Simulation summary

[PBEsol] TlGeTaO5 (space group No. 33), temperature: 300: τ_4ph⁻¹/τ_tot⁻¹ of heat-carrying modes (300 K, BTE, PBEsol) = 17.3 %, PBEsol BTE phonon MFP at 50% thermal conductivity accumulation at 300 K = 1.0 nm
[r2SCAN] Pd2CuSn (space group No. 123): compression modulus = 157 GPa
[r2SCAN] SrTi(BO3)2 (space group No. 148): E_f = -3.05 eV/atom
[r2SCAN] WBe2 (space group No. 227), (311)-oriented surface: surface energy σ = 3.68 J/m²
[r2SCAN] LiCu2TaS4 (space group No. 111), temperature: 300: r2SCAN Boltzmann-transport lattice thermal conductivity κl along the best-conducting direction at 300 K = 6.60 W/mK, mean κ_lat at 300 K with no phonon–isotope scattering (r2SCAN phonon BTE) = 5.08 W/mK, r2SCAN BTE 4ph share of heat-carrying phonon scattering at T = 300 K = 11.8 %, cutoff MFP giving half of the total lattice thermal conductivity at 300 K by the BTE with the r2SCAN meta-GGA = 76.6 nm, lattice contribution to the thermal conductivity along a at 300 K (Boltzmann transport, r2SCAN functional) = 6.60 W/mK, r2SCAN lattice thermal conductivity κL in the b direction at 300 K from the phonon Boltzmann equation = 6.60 W/mK
[r2SCAN] Cs11In2O6 (space group No. 14): E_f = -1.07 eV/atom
[r²SCAN+rVV10] Cs3LiMgSe2I2 (space group No. 119): average volume per atom = 35.6 Å3/atom
[r2SCAN] TlPb2 (space group P-3m1): ρ = 11.06 g/cm³, decomposition energy ΔEd (compound minus competing phases) = 7 meV per atom, crystal binding energy relative to isolated atoms = 2.58 eV/atom, total DOS at the Fermi energy = 0.49 per eV per atom
[PBEsol] L12 Ni3Sn (space group Pm-3m): compression modulus = 191 GPa
[r²SCAN+rVV10] Li3SbSe3 (space group No. 33): compression modulus = 26 GPa
[HSE06] CaTa3ON5 (space group No. 1): static dielectric constant κ = 40.5
[r2SCAN] Li2PtGe3 (space group No. 194): E_f = -0.39 eV/atom
[r2SCAN] TaNbMoSi6 (space group No. 21): average volume per atom = 14.1 Å3/atom
[r²SCAN+U] NiMnCr2O6 (space group R3), (01-12) surface (remark: may be polar): surface energy σ = 1.50 J/m²
[r2SCAN] La3AgIn2Se8 (space group No. 122), temperature: 300: lattice thermal conductivity along the c axis at 300 K (BTE, r2SCAN) = 0.46 W/mK
[r²SCAN+rVV10] Ru2ZrGe (space group Fm-3m), (210) surface: surface energy σ = 2.75 J/m²
[HSE06] TiP2O7 (space group No. 7): theoretical VBM–CBM gap = 5.40 eV
[rev-vdW-DF2] Sn6I5Cl7 (space group No. 31): E_f = -0.92 eV/atom
[r2SCAN] ZrTiRu2Ir2Al2 (space group No. 115), temperature: 300: r2SCAN Boltzmann-transport lattice thermal conductivity κl along the best-conducting direction at 300 K = 16.09 W/mK, mean κ_lat at 300 K with no phonon–isotope scattering (r2SCAN phonon BTE) = 16.47 W/mK, r2SCAN BTE 4ph share of heat-carrying phonon scattering at T = 300 K = 2.0 %, cutoff MFP giving half of the total lattice thermal conductivity at 300 K by the BTE with the r2SCAN meta-GGA = 64.7 nm, lattice contribution to the thermal conductivity along a at 300 K (Boltzmann transport, r2SCAN functional) = 16.09 W/mK, r2SCAN lattice thermal conductivity κL in the b direction at 300 K from the phonon Boltzmann equation = 16.09 W/mK
[r2SCAN] Sb3AsO6 (space group No. 4), (110)-oriented surface (remark: perhaps lowered by a distortion): surface energy σ = 0.36 J/m²
[HSE06] Be2Si5N8 (space group No. 111): theoretical VBM–CBM gap = 4.36 eV
[r2SCAN] Cs2PbSi (space group I-4c2): average volume per atom = 43.8 Å3/atom
[r2SCAN] SrSnIr2O6 (space group No. 12), (001)-oriented surface (remark: may be polar): surface energy σ = 1.25 J/m²
[r²SCAN+D4] GeSeS (space group No. 59): E_f = -0.31 eV/atom
[r2SCAN] Ba2CrOsO6 (space group No. 225), temperature: 300 (remark: without scattering by spins): r2SCAN Boltzmann-transport lattice thermal conductivity κl along the best-conducting direction at 300 K = 10.24 W/mK, mean κ_lat at 300 K with no phonon–isotope scattering (r2SCAN phonon BTE) = 10.32 W/mK, lattice contribution to the thermal conductivity along a at 300 K (Boltzmann transport, r2SCAN functional) = 10.24 W/mK, r2SCAN lattice thermal conductivity κL in the b direction at 300 K from the phonon Boltzmann equation = 10.24 W/mK, lattice thermal conductivity along the c axis at 300 K (BTE, r2SCAN) = 10.24 W/mK
[phonons at Γ and the response to a field (r²SCAN)] La3Au3Bi2Sb2 (space group No. 199), temperature: 900, bands: hse06, carriers: holes, doping: 19: static dielectric constant εs (AMSET input) = 32.0, effective polar optical phonon energy ħω_po = 12 meV
[strained cells' levels (r²SCAN, without spin-orbit coupling)] Be3As2 (space group No. 206), temperature: 900, bands: hse06, carriers: holes, doping: 19: hole deformation potential Ξh = 2.4 eV
[r2SCAN] Ag3Sn2Ge3As6 (space group No. 217): magnetic moment per atom = 0.00 μB/atom
[r²SCAN+rVV10] RbSbO2 (space group No. 15): theoretical lowest direct bandgap = 2.44 eV
[r2SCAN] Pt4ZnB2 (space group No. 164): ρ = 15.84 g/cm³, decomposition energy ΔEd (compound minus competing phases) = 91 meV per atom, crystal binding energy relative to isolated atoms = 5.51 eV/atom, total DOS at the Fermi energy = 0.33 per eV per atom
[harmonic phonons (r²SCAN+U, with PBEsol+U's Born charges)] LiCuO2 (space group No. 227): lowest q = 0 optical phonon wavenumber at the r2SCAN+U level (negative for an unstable mode) = 189 1/cm, highest Γ-point phonon frequency without LO-TO splitting (r2SCAN+U) = 543 1/cm, lowest phonon frequency at cell-doubling wave vectors (r2SCAN+U, negative if imaginary) = 111 1/cm, frequency of the most unstable phonon mode from r²SCAN+U (negative, or 0 if all modes are stable) = 0 1/cm, maximum phonon frequency (r2SCAN+U) = 566 1/cm, average phonon frequency (r2SCAN+U) = 361 1/cm
[r²SCAN+rVV10] CsKSb (space group No. 166): E_f = -0.57 eV/atom